Simulation summary

Zn_Al near the a-Al2O3/a-InGaZnO4 interface, 4.9 Å deep in the a-Al2O3 layer measured from interface 2, bonded to 5 O; TASK (remark: one site in one model; involves a charge at which the stack's own anions bond to each other; the same calculation in HSE06 missed its lab check); effective correlation energy U_eff at charge state 0 0.50 eV
amorphous GaZnO_x (Ga/Zn = 5/1), Zn atom (bonded to 5 O; 3.79 Å from the defect) at an O vacancy holding one H (charge -1; as H on metal; the missing O was bonded to 3 Ga; nearest metals Ga at 1.6 Å, Ga at 1.7 Å, Ga at 2.1 Å, Ga at 3.2 Å and Ga at 3.6 Å); HSE06 on r2SCAN geometries (remark: such values missed their lab check; a learned potential made the glass; metals trap two of the electrons); ⁶⁷Zn quadrupolar coupling constant C_Q -10.2 MHz
Ge(110), with one H on each top Ge atom, after adsorbing 17.7 O per nm², 1.36 nm² cell; r2SCAN+rVV10 (remark: a rebuilt layer, which a real surface needn't reach); broken backbonds per supercell 12
HiPr-amd adsorbed on Al-terminated Ni2Al3(10-11), HiPr-amd: N,N'-diisopropylacetamidine; detailed balance with unit sticking on r2SCAN+rVV10//rev-vdW-DF2 (remark: the same calculation in rev-vdW-DF2 missed its lab check on binding energies); desorption rate constant at 200 °C, log10(k/s⁻¹) -4.8; desorption rate constant at 300 °C, log10(k/s⁻¹) -0.4; desorption rate constant at 400 °C, log10(k/s⁻¹) 2.7
TaN (tantalum nitride) (Fm-3m), decohesion between adjacent (110) planes, separated between two adjacent mixed Ta–N layers, originally 1.55 Å apart; r²SCAN (remark: in r2SCAN the structure is unstable, or nearly so, even before it's strained; r2SCAN probably overstates the clean faces' magnetism); tensile stress across the cleavage plane when rigidly opened by 1.05 Å 22.5 GPa; tensile stress across the cleavage plane when rigidly opened by 1.4 Å 12.5 GPa; tensile stress across the cleavage plane when rigidly opened by 1.9 Å 7.35 GPa; tensile stress across the cleavage plane when rigidly opened by 2.6 Å 4.52 GPa; tensile stress across the cleavage plane when rigidly opened by 3.6 Å 1.17 GPa
InP (F-43m), Ti on In's site at the In core of the 30° Shockley partial, Burgers vector 1/6⟨112⟩, line along ⟨110⟩, glide plane (111), core structure: glide set, with its core atoms paired along the line, one defect per 16.7 Å of line; r²SCAN; dNN(Ti) at the dislocation core, q = 0 2.43 Å; net atomic charge of Ti at the dislocation core from Löwdin population analysis, charge state 0 0.91 e; Hirshfeld magnetic moment of Ti at the dislocation core in charge state 0 0.86 μ_B; lowest-energy site to core center distance (q = 0) 3.3 Å; excess Voronoi volume, in the undecorated dislocation core, of the lowest-energy site for defect charge 0 -0.6 %
amorphous form of In2O3, O atom (bonded to 4 In; 2.74 Å from the defect) at interstitial H (charge -1; as H on metal; nearest metals In at 1.8 Å, In at 2.0 Å, In at 3.1 Å, In at 3.2 Å and In at 3.2 Å); r²SCAN (remark: not checked against measurements; a learned potential made the glass; usually not the lowest form at this charge; without the cell's charged background, about 0.2 eV higher per unit of positive charge; with the core hole its sign may differ); initial-state O 1s core-level shift (CLS) from the mean O binding energy in the defect-free film 0.08 eV; initial-state O 1s core-level shift (CLS) from the same atom's binding energy in the pristine structure -0.27 eV
Ta2C (P-3m1), Re migration by the vacancy mechanism, on Ta's site, paired with a vacancy of Ta; PBEsol on r2SCAN geometries (remark: not checked against measurements; a structure wasn't relaxed in its final electronic state; activation energies built on it missed their lab check); migration barrier within the (001) plane 4.11 eV; upper bound on the 3D migration barrier 4.11 eV; energy of the highest solute–vacancy exchange transition state above the lowest-energy solute–vacancy pair 4.11 eV
Si(110), with one H on each top Si atom, then modified (H replaced by F: 0.8 per nm²), recoil ejection of SiF from the surface, kick along the outward normal to the group SiF as a whole, which has 3 Si-Si bonds to the surface and whose Si lies 1.31 Å below the highest atom, 1.25 nm² cell at 0 K, one trajectory after a recoil of 10.1 eV; r2SCAN molecular dynamics; kinetic energy of the SiF centre-of-mass motion normal to the surface after 93.6 fs 0.99 eV; kinetic energy of the SiF centre-of-mass motion normal to the surface after 120.6 fs 0.64 eV
diffusive transport of copper along the Σ3[1-10](112) symmetric tilt GB in rhodium (fcc); RPBE (remark: the same calculation in r2SCAN missed its lab check); Q = E_f + Em along [1-10] (E_f = 0 if no defect must form) 2.23 eV; Q = E_f + Em along [11-1] (E_f = 0 if no defect must form) 2.30 eV; activation energy in the easiest direction minus the bulk value -0.98 eV; segregation-corrected activation energy difference, Qgb + E_seg − Q_bulk (easiest direction) -1.10 eV
zinc-blende ZnS (F-43m), Te on S's site; r2SCAN with HSE06 band edges; highest stable charge state 1 e; lowest thermodynamically stable charge state 0.00 e
Ti2CN (I41/amd), O migration by the interstitial mechanism, at rest O takes a site of N and pushes that atom out, in the fastest direction, along [001], under 1 bar of O2, as if the solution stayed dilute and no compound formed; r2SCAN + harmonic transition-state theory (remark: not checked against measurements; the lowest interstitial has a host atom off its site, which may take a high barrier to reach; in the undisturbed crystal it would dissolve less, bind to vacancies much more strongly and perhaps move faster; reaching this path from the most stable site may cost more); log10 permeability in atoms/(m·s) at 100 °C -16.9; log10 permeability in atoms/(m·s) at 400 °C -1.6; log10 permeability in atoms/(m·s) at 800 °C 5.5
amorphous InGaO_x (In/Ga = 3/1), O atom (bonded to 4 In; 3.79 Å from the defect) at an O vacancy (charge +2; the missing O was bonded to 3 In; nearest metals In at 2.4 Å, In at 2.6 Å, In at 2.8 Å, In at 2.8 Å and Ga at 2.9 Å); r²SCAN (remark: not checked against measurements; a learned potential made the glass; without the cell's charged background, about 0.2 eV higher per unit of positive charge; with the core hole its sign may differ); initial-state O 1s core-level shift (CLS) from the mean O binding energy in the defect-free film -0.49 eV; initial-state O 1s core-level shift (CLS) from the same atom's binding energy in the pristine structure 0.06 eV
intermediate of the gas-phase oxidative addition Ir(Me-amd)(CO) + CH4 → IrH(Me-amd)(CH3)(CO), singlet, with both the old and the new bonds; Me-amd: N,N'-dimethylacetamidinate; ωB97M-V//ωB97X-D3(BJ) (remark: not checked against measurements); relative enthalpy at 298 K (vs. separated reactants) -69.7 kJ mol⁻¹
GaSb (gallium antimonide) (F-43m), interstitial hydrogen at the 30° Shockley partial with an gallium core, Burgers vector 1/6⟨112⟩, line along ⟨110⟩, glide plane (111), core structure: glide set, with its core atoms paired along the line, one defect per 17.3 Å of line; r²SCAN (remark: this method missed its lab check in Si; includes the potential of a charged line, which depends on the cell); Eb to the dislocation (Eb > 0 attractive), EF − E_VBM = 0.09 eV 1.31 eV; Eb to the dislocation (Eb > 0 attractive), EF − E_VBM = 0.36 eV 1.20 eV
SiH2Cl adsorbed on the Si-terminated (111) face of NiSi2 after preadsorption of 5.2 CH2CHCH2 species per nm², 1.15 nm² of surface per periodic cell; rev-vdW-DF2 (remark: this method missed its lab check on clean surfaces; the surface itself rearranges; the layer has a lower arrangement that the search missed; the search may have missed a lower arrangement of the layer); formation energy referenced to gas-phase SiH4, HCl and H2 -1.14 eV; ΔE_ads relative to the clean surface (positive = weaker adsorption) 0.38 eV
amorphous oxide with a metal composition of In:Ga:Zn = 5:1:3, In atom (with a share of the trapped electrons; neighbours O at 2.12, 2.15, 2.17 and 2.21 Å; nearest metal In at 2.91 Å; 3.73 Å from the defect) at an O vacancy holding one H (charge -1; as H on metal; the missing O was bonded to 2 In and 2 Zn; nearest metals Zn at 1.7 Å, Zn at 2.0 Å, In at 2.3 Å, In at 2.4 Å and Ga at 3.5 Å); HSE06 ΔSCF on r2SCAN geometries (remark: not checked against measurements; a learned potential made the glass; it may ionize in a larger cell; metals trap two of the electrons, and in HSE06 such forms are almost never as stable as charge +1; without the cell's charged background, about 0.2 eV higher per unit of positive charge); EB(In 3d) − ⟨EB(In 3d, defect-free film)⟩ -0.35 eV
amorphous In-Ga-Zn oxide (In:Ga:Zn = 2:1:3), O atom (bonded to 1 Ga and 2 Zn; 3.88 Å from the defect) at an O vacancy holding two H (charge +2; as one H on metal and a hydroxyl; the missing O was bonded to 3 In and 1 Zn; nearest metals In at 2.1 Å, In at 2.1 Å, Zn at 2.5 Å, In at 2.6 Å and Zn at 3.2 Å); LAK on r2SCAN geometries (remark: such values missed their lab check; a learned potential made the glass); C_Q(¹⁷O) 3.88 MHz
4H-silicon carbide, C(i)–C(Si) complex, 4H polytype, charge +1, spin 1/2, on the quasi-cubic site of Si, about Cs symmetry, nucleus: C with 1 C at 1.47 Å and 3 Si at 1.92 to 2.04 Å, 2.41 Å from the atom with the most spin; DD-PBE0 on HSE06 geometries; isotropic HFCC for ¹³C 31.9 MHz; b(¹³C) (where A∥ = a + 2b) 2.48 MHz; spin-up minus spin-down electron count in the atom's Voronoi cell 0.021 electrons
OH-terminated a-SiO2, reconstructed, then dosed with HF at 4.1 nm⁻², recoil ejection of SiF2(OH) from the surface, SiF2(OH) recoiling as a unit along the outward normal, bound to the surface by 1 Si–O bond, its Si initially 2.76 Å below the uppermost atom, 1.45 nm² supercell at 0 K; RPBE on r2SCAN geometries (remark: not checked against measurements; a learned potential made the glass); frozen-fragment dissociation energy for loss of neutral SiF2(OH) 6.27 eV
hydroxyl-covered (111) facet of bixbyite-structured Y2O3 carrying 3.1 bridged OH groups per square nanometer, after taking up 1.0 HCl per square nanometer, simulation cell with a 1.94 nm² cross-section parallel to the surface; rev-vdW-DF2//r2SCAN+rVV10 (remark: a rebuilt layer, which a real surface needn't reach); modification-induced vacuum level shift, measured against the potential deep inside the slab 0.28 eV
HfZrO4 (Pc), Ta on Hf's site, net spin 2 μB at charge -1 and 1 μB at charge -2; HISS (remark: one charge is never the lowest (negative U); such values missed their lab check); vertical optical transition energy for electron ionization at q = -2 2.13 eV
In2O3 (Ia-3) with Bi on 1.56% of the In sites (4.8×10²⁰ cm⁻³), periodic array of neutral dopants, site beside 6 O, at the undoped r2SCAN lattice, site symmetry -3, no spin-orbit coupling; TASK on r2SCAN geometries (remark: not checked against measurements; another form is close in energy, and other methods may prefer it; other states lie between the host-like edges); calculated Δ(EC − EV) on doping for the host-like band edges 0.177 eV
OH adsorbed on amorphous Ta2O5 with 4.7 OH per nm², molecularly adsorbed at 0.79 per nm²; r2SCAN+rVV10 (remark: not checked against measurements; one small patch, and a learned potential made the glass; the surface is metastable, as it has a lower form; at best metastable, as a reacted form is lower in r2SCAN+rVV10); adsorption energy, negative when adsorption is favourable -1.27 eV